| Formula | System | Theory | Remark | Result |
|---|---|---|---|---|
| 0.25 ML O(fcc)/Ir(111)-(2×2) | S atom (bonded to 2 H, and to Ir of the surface) of intact adsorbed H2S, coverage 0.98 per nm² | r²SCAN ΔSCF on r²SCAN+rVV10 geometries | not checked against measurements | core-level S 2p3/2 binding-energy shift (relative to S bonded to 2 H in gaseous H2S, after adding the adsorbate-free surface's work function) -0.66 eV; initial-state part of the S 2p3/2 shift (relative to S bonded to 2 H in gaseous H2S, after adding the adsorbate-free surface's work function) 2.70 eV; final-state (screening) part of the S 2p3/2 shift (relative to S bonded to 2 H in gaseous H2S, after adding the adsorbate-free surface's work function) -3.36 eV |
| dried amorphous SiO2, with strained, exposed Si and 1.4 free OH per nm² | S atom (bonded to 3 O and C) of intact adsorbed MeSO3H, coverage 0.69 per nm² | r²SCAN ΔSCF on r²SCAN+rVV10 geometries | not checked against measurements; one small patch, and a learned potential made the glass; the surface is metastable, as it has a lower form; at best metastable, as a reacted form is lower | core-level S 2p3/2 binding-energy shift (relative to S bonded to 3 O and C in gaseous MeSO3H) 0.90 eV; initial-state part of the S 2p3/2 shift (relative to S bonded to 3 O and C in gaseous MeSO3H) 1.85 eV; final-state (screening) part of the S 2p3/2 shift (relative to S bonded to 3 O and C in gaseous MeSO3H) -0.95 eV |
| clean Rh(111) | S atom (bonded to O and 2 Cl, and to Rh of the surface) of intact adsorbed SOCl2, coverage 1.01 per nm² | RPBE ΔSCF on r²SCAN+rVV10 geometries | not checked against measurements; at best metastable, as a reacted form is lower | core-level S 2p3/2 binding-energy shift (relative to S bonded to O and 2 Cl in gaseous SOCl2, after adding the adsorbate-free surface's work function) -3.90 eV |
| bare CoSi2(111) slab whose topmost trilayer is Si–Co–Si | S atom (in F3S; bonded to 3 F, and to Co of the surface) of reacted SF6 (split into F3S (on Co) and 3 × F (on Si)), coverage 0.91 per nm² | PBEsol ΔSCF on r²SCAN+rVV10 geometries | not checked against measurements; other products may be lower | core-level S 2p3/2 binding-energy shift (relative to S bonded to 6 F in gaseous SF6, after adding the adsorbate-free surface's work function) -7.06 eV |